Calculations on CsRb2WO3F3 in R3 with HSE06 (remark: doubtful: it includes the strain energy of another functional's geometry) yield a mixing enthalpy with respect to R3 Rb₃WO₃F₃ and R3 Cs₃WO₃F₃ of -6.034 meV per atom.